We ran HSE06 ΔSCF on r2SCAN geometries on a Ga atom (neighbours O at 1.82, 1.84, 1.85 and 1.86 Å; nearest metal Zn at 2.72 Å) in amorphous InGaZnO4 of low density (5.53 g/cm³) (defect-free, quenched sample 2) (remark: not checked against measurements; a learned potential made the glass) and found that its EB(Ga 2p) − ⟨EB(Ga 2p, defect-free film)⟩ is 0.02 eV.

We ran r2SCAN+rVV10 on PH3 adsorbed on Si(111)-(1×1)-Cl with monolayer Cl termination of the top Si atoms (associative (non-dissociative) adsorption at 0.87 nm⁻²) and found that its shortest non-bonded adsorbate P to surface Cl distance is 3.73 Å and its maximum change in P–H bond length upon adsorption is 0.001 Å.

We ran ωB97X-D3(BJ) on gaseous BMe(NEtMe)⁺ (singlet, cation of: (ethylmethylamido)(methyl)boron) and found that its B–C distance (center to ligand) is 1.504 Å, its B-N internuclear distance is 1.320 Å and its C-B-N bond angle is 177 °.

We ran HSE06 (partly with r2SCAN force constants) + T-matrix and Boltzmann transport on Sb on Zn's site in wurtzite ZnO (P63mc) (charge +1, no free-carrier scattering, 1e20 defects/cm³, averaged over directions) (remark: the same calculation in r2SCAN missed its lab check on dopants that give free carriers; the defect's scattering is probably a little low) and found that its κL (300 K, boundary MFP 20 nm) is 8.41 W/(m K), its κL (300 K, boundary MFP 100 nm) is 13.3 W/(m K) and its κL (300 K, boundary MFP 1000 nm) is 17.6 W/(m K).

When an O atom (bonded to 3 Ga; 2.44 Å from the defect) at an O vacancy holding one H (charge +1; as H on metal; the missing O was bonded to 3 Ga; nearest metals Ga at 2.0 Å, Ga at 2.2 Å, Ga at 2.7 Å, Ga at 3.0 Å and Ga at 3.3 Å) in amorphous In-Ga-O with In:Ga = 1:5 is calculated with LAK on r2SCAN geometries (remark: such values missed their lab check; a learned potential made the glass; includes a lasting rearrangement of the glass), the ¹⁷O C_Q is 5.12 MHz.

We ran HSE06 ΔSCF on r2SCAN+rVV10 geometries on a Si atom (in C4H12NSi; bonded to N and 2 C, and to O of the surface) of the adsorbed product of the step O-H* + SiMe2(NMe2)2 → O-SiMe2(NMe2)* + HNMe2 on amorphous SiO2 with 4.1 OH per nm² (coverage 0.69 per nm²) (remark: not checked against measurements; one small patch, and a learned potential made the glass; the surface is metastable, as it has a lower form; the product may have lower forms) and found that its Si 2p3/2 core-level shift (CLS) referenced to Si with 2 N and 2 C bonded neighbours in an isolated SiMe2(NMe2)2 molecule is 1.21 eV.

We ran rev-vdW-DF2//r2SCAN+rVV10 on N2/β-Ga2O3(010) (clean surface) (associative (non-dissociative) adsorption at 0.73 nm⁻²) (remark: the surface is metastable, as it has a lower form) and found that its electronic adsorption energy ΔE_ads, exothermic negative is -0.28 eV.

We ran rev-vdW-DF2 on the reaction Al(CH3)3* → Al(CH3)2* + CH3* on Ru(0001) precovered with 13.8 Al per nm² (1.02 nm² cell) (remark: this method missed its lab check on clean surfaces' barriers; the surface itself rearranges) and found that its Ea,app (from the gas-phase reactant) is -0.46 eV.